Computed values

rev-vdW-DF2 predicts that CH3C(C)CH2/Ru(10-11) has a nearest surface Ru distance from adsorbate C of 2.07 Å, a longest C-C bond length in the adsorbate of 1.51 Å and a length of the longest C-H bond within the adsorbed species of 1.14 Å.